## PdBeF$_6$ in R$\bar{3}$, #148
PBE results
remark: doubtful
m$_e$*: 3.46 m0

## InB2AlN4 in P3m1
r2SCAN results
m$_e$*: 0.43 m0

## NbTaNa$_2$O$_6$ in P4/mmm, #123, sheared by +3.38% between the [001] and [100] axes
PBE results
remark: doubtful
m$_e$*: 0.40 m0

## ZrLi$_4$S$_3$O in Cmc2$_1$, #36, uniaxially strained by +1.6% along [100], zero transverse strain
PBE results
remark: doubtful
m$_e$*: 1.81 m0

## CdZn4S5 in I-4m2
PBE results
m$_e$*: 0.16 m0

## V$_2$Mg$_4$O$_9$ in P$\bar{3}$c1, #165
PBE results
remark: doubtful
m$_e$*: 3.21 m0

## GaSc$_2$YN$_4$ in I4/mmm, #139
mBJ results
m$_e$*: 0.43 m0

## Cs2AgBiIBr5 in I4mm, at 6 GPa
PBE results
m$_e$*: 0.26 m0

## TaOBr$_3$ (tantalum oxytribromide) in C2/m, #12
rVV10 results
m$_e$*: 1.79 m0

## wurtzite aluminum nitride, -3% [11$\bar{2}$0] uniaxial strain
revPBE+D3 results
m$_e$*: 0.31 m0

## Y$_3$CCl$_5$ in P$\bar{6}$2m, #189
AM05 results
m$_e$*: 0.35 m0

## Mg2GaAl3O8 in C2/m
PBE results
m$_e$*: 0.33 m0